Simulation summary

LuTa3O9 (Pnma); LDA (remark: doubtful: it includes the strain energy of another functional's geometry); formation energy from the elements: -3.40 eV/atom
LiClF6 (R-3); PBEsol; formation energy from the elements: -1.18 eV/atom
Cu3AgCd2Si2Se8 (C2); PET-OMAD-S (machine-learned potential); formation energy from the elements: -0.35 eV/atom
Cr3W6Mo2 (C2/m); r²SCAN+rVV10 (remark: doubtful: it includes the strain energy of another functional's geometry); formation energy from the elements: 0.16 eV/atom
NiGeS2 (P4/nmm); HSE06 (remark: doubtful: it includes the strain energy of another functional's geometry); formation energy from the elements: -0.15 eV/atom
WTa2Si2C5 (R3m); HSE06 (remark: doubtful: it includes the strain energy of another functional's geometry); formation energy from the elements: 0.17 eV/atom
PbSn4ZnSe6 (P2/m); LDA (remark: doubtful: it includes the strain energy of another functional's geometry); formation energy from the elements: -0.38 eV/atom
Ti4RuRh (P4/mmm); MS2 (remark: doubtful: it includes the strain energy of another functional's geometry); formation energy from the elements: -0.58 eV/atom
Ruddlesden-Popper Ba4Zr3S10 (I4/mmm); r²SCAN+SOC (remark: doubtful: it includes the strain energy of another functional's geometry); formation energy from the elements: -2.19 eV/atom
Bi2Te3 (Fmm2); rev-vdW-DF2; formation energy from the elements: -0.21 eV/atom; vs expt.: Bi2Te3 (R-3m): formation enthalpy = -77.4 kJ/mol, or -0.16 eV/atom (298 K)
In2Ga3N5 (Cm); PBEsol+D3 (remark: doubtful: it includes the strain energy of another functional's geometry); formation energy from the elements: -0.55 eV/atom
Ir2Pb5 (C2/c); HSE06; formation energy from the elements: 0.10 eV/atom
Ga2Al2NAs3 (P3m1); r²SCAN+rVV10 (remark: doubtful: it includes the strain energy of another functional's geometry); formation energy from the elements: -0.41 eV/atom
LiRhSe2 (R-3m); RPA@r²SCAN; formation energy from the elements: -0.79 eV/atom
Al2TaC2 (Immm); HSE06; formation energy from the elements: 0.04 eV/atom
Ga6NSb5 (P3m1); PET-OMat-S (machine-learned potential); formation energy from the elements: 0.04 eV/atom
MgHf4N5 (I4/m); MACE-MPA-0 (machine-learned potential); formation energy from the elements: -1.71 eV/atom
Pb3ZrTiRuO9 (Amm2); PBEsol; formation energy from the elements: -1.96 eV/atom
Rb2MgH4 (I4/mmm); LDA; formation energy from the elements: -0.38 eV/atom
PbLaAgSe3 (P21/m); r2SCAN; formation energy from the elements: -1.20 eV/atom
InAlB2Sb4 (I-42m); r2SCAN; formation energy from the elements: 0.27 eV/atom
C6H21AlN3P (Cc); LDA (remark: doubtful: it includes the strain energy of another functional's geometry); formation energy from the elements: -0.22 eV/atom
Hf4VC2N3 (I4mm); OFR2; formation energy from the elements: -1.50 eV/atom
Zr2HgAl (P4/mmm); PBEsol; formation energy from the elements: -0.41 eV/atom